DFT results

compound & functional & remark & ΔEel for the reaction [eV] & thermodynamic driving force as ΔG of reaction at 200 °C, each gas at 1 bar [eV] & thermodynamic driving force as ΔG of reaction at 300 °C, each gas at 1 bar [eV] & thermodynamic driving force as ΔG of reaction at 400 °C, each gas at 1 bar [eV] \\
\hline
the reaction IrCp(CO)2(g) + 5/6 O3(g) → Ir(s) + 5/6 CpH(g) + 17/6 CO(g) + 5/6 O2(g) & rev-vdW-DF2 & this method missed its lab check, putting depositions too far uphill & -0.65 & -2.71 & -3.10 & -3.49 \\